Calculated properties

Crystal  Symmetry  Functional  Interband ε2 (3 eV)  Interband ε2 (5 eV)
Pd$_3$Au$_2$Al$_2$  C2/m  r2SCAN meta-GGA  9.6  6.4